Calculated properties

Y<sub>4</sub>AsP<sub>2</sub>Te (Cmmm, orthorhombic), lattice fixed to that of Sc<sub>4</sub>AsP<sub>2</sub>Te / DFT (LDA) / average DOS within approximately ±0.2 eV of the Fermi level: 0.190 states/eV per atom
LaMo<sub>2</sub>Si<sub>2</sub>C (P4/mmm, tetragonal) / LAK / average DOS within approximately ±0.2 eV of the Fermi level: 0.400 states/eV per atom
IrAg2CuAl4 (P3m1), +1.6% uniaxial strain along [11-20] / vdW-DF-cx / average DOS within approximately ±0.2 eV of the Fermi level: 0.238 states/eV per atom
CoPd<sub>3</sub> (P4/mmm, tetragonal), ε<sub>biax</sub> = -1% in the (001) plane / DFT-r2SCAN / average DOS within approximately ±0.2 eV of the Fermi level: 0.928 states/eV per atom / spin polarization near the Fermi level: -59.05 % / maximum local spin moment: 2.227 Bohr magnetons / E(ε) − E(0): 1.949 meV per atom / average in-plane stress (tensile positive): -2.194 GPa; vs lab value: unstrained CoPd3 (phase not stated): ordered moment 2 μB (for Co, neutron diffraction)
PbSi<sub>3</sub>CGe<sub>3</sub> (Amm2, orthorhombic), ε<sub>biax</sub> = +2.25% in the (010) plane / DFT-HSE06 / average DOS within approximately ±0.2 eV of the Fermi level: 0.218 states/eV per atom / E(ε) − E(0): 6.550 meV per atom / average in-plane stress (tensile positive): 2.384 GPa
BaAu<sub>2</sub>Bi<sub>2</sub> (P2<sub>1</sub>/m, monoclinic) / HSE03+SOC / average DOS within approximately ±0.2 eV of the Fermi level: 0.266 states/eV per atom
SnGe6C (P3m1), +1.5% uniaxial strain along [0001] / DFT-HSE06 / average DOS within approximately ±0.2 eV of the Fermi level: 0.128 states/eV per atom
Ba<sub>2</sub>MgIn<sub>3</sub> (Cm, monoclinic) / DFT-r2SCAN / average DOS within approximately ±0.2 eV of the Fermi level: 0.484 states/eV per atom
Ti<sub>4</sub>LiAg (P4/mmm, tetragonal) / DFT-PBEsol / average DOS within approximately ±0.2 eV of the Fermi level: 0.810 states/eV per atom / Hill shear modulus: 30.06 GPa / Hill-averaged Young's modulus: 77.95 GPa / elastic modulus C<sub>11</sub>: 163.9 GPa / elastic modulus C<sub>12</sub>: 4.88 GPa / elastic modulus C<sub>13</sub>: 42.38 GPa
Nb<sub>3</sub>Cu<sub>2</sub> (I4/mmm, tetragonal) / vdW-DF2 / average DOS within approximately ±0.2 eV of the Fermi level: 0.625 states/eV per atom
Ca<sub>3</sub>MgN (Pm-3m, cubic) / DFT-r2SCAN / average DOS within approximately ±0.2 eV of the Fermi level: 0.628 states/eV per atom / isotropically averaged Drude plasma energy: 3.781 eV / direction-averaged ρλ: 16.63 10⁻¹⁶ Ω m²
In<sub>2</sub>Al<sub>2</sub>N<sub>3</sub>P (Pmm2, orthorhombic) / DFT-PBEsol / average DOS within approximately ±0.2 eV of the Fermi level: 0.019 states/eV per atom